First-principles data

Within optB88-vdW//rev-vdW-DF2, surface decomposition of SiBr₂I* to SiBr₂* + I* on the Si termination of Mo₃Si(110) (remark: the same calculation in rev-vdW-DF2 missed its lab check) is found to have an activation energy from the adsorbed reactant of 0.13 eV.
Within PBEsol on HSE06 geometries, the Oᵢ-Oᵢ complex in beta-Ga₂O₃ (charge +1, spin 1/2, about C1 symmetry, nucleus: Ga with 4 O at 1.79 to 2.03 Å, 2.41 Å from the atom with the most spin) (remark: this charge is never the stable one; the isotropic part lacks core polarization) is found to have an isotropic hf interaction constant a of ⁶⁹Ga of -9.07 MHz and a Ga-69 dipolar hyperfine constant A_dip (A∥ = A_iso + 2A_dip) of 1.22 MHz.